NiRh4Sb3Sr2 (C222, #21), platinum-on-rhodium substitution (PtRh) (site 2 of 3), 1 in 12 by HISS => density of electronic states g(E) within roughly 0.4 eV on either side of the Fermi level 0.426 states/eV per atom, spin polarization near E_F 8.56 %, total spin magnetic moment of the cell 6.194 μB, highest spin magnetic moment among all atomic sites 1.004 μB
Ag2Al3Cu7 (Imm2, #44), neutral silver-on-aluminum antisite (AgAl) (next to 2 Ag and 10 Cu), 36-atom cell by HSE06 => density of electronic states g(E) within roughly 0.4 eV on either side of the Fermi level 0.237 states/eV per atom